Computed values

[DFT (PBEsol)] CoNiSi2 (P21), (001) surface, 8.8 Å film: average distance from each atom to its closest neighbor = 2.289 angstrom, extent of the slab's atomic coordinates along the surface normal = 7.359 angstrom, shortest nearest-neighbor distance = 2.262 angstrom
[rev-vdW-DF2] GeBiSbTe4 (R3m), isolated sheet, 1 monolayer: average distance from each atom to its closest neighbor = 3.019 angstrom, z_max − z_min of the atomic positions = 10.99 angstrom, cell parameter a = 4.299 angstrom
[DFT (PBE)] (100) MnP-type nickel monosilicide surface, t_film = 7.7 Å: average distance from each atom to its closest neighbor = 2.284 angstrom, extent of the slab's atomic coordinates along the surface normal = 6.746 angstrom, shortest nearest-neighbor distance = 2.249 angstrom
[DFT (PBE)] (111) Cu3Au-type PtCu3 surface, t_film = 4.3 Å: average distance from each atom to its closest neighbor = 2.574 angstrom, extent of the slab's atomic coordinates along the surface normal = 2.179 angstrom, shortest nearest-neighbor distance = 2.568 angstrom
[DFT (PBE)] (11-20) AgGaSbCl surface (R3m), t_film = 4.4 Å: average distance from each atom to its closest neighbor = 2.464 angstrom, extent of the slab's atomic coordinates along the surface normal = 3.026 angstrom, shortest nearest-neighbor distance = 2.375 angstrom
[DFT-LDA] (110) VFeCoAl surface (F-43m), t_film = 7.9 Å: average distance from each atom to its closest neighbor = 2.317 angstrom, extent of the slab's atomic coordinates along the surface normal = 6.393 angstrom, shortest nearest-neighbor distance = 2.227 angstrom
[DFT (PBEsol)] praseodymium (Pr) (P63/mmc), (0001) slab, t_film = 5.6 Å: average distance from each atom to its closest neighbor = 3.106 angstrom, extent of the slab's atomic coordinates along the surface normal = 2.652 angstrom, shortest nearest-neighbor distance = 3.106 angstrom
[PBE+D3(BJ)] 2H β-gallium(II) selenide, isolated sheet, thickness of 2 layers: average distance from each atom to its closest neighbor = 2.460 angstrom, z_max − z_min of the atomic positions = 12.79 angstrom, average layer-to-layer distance = 7.986 angstrom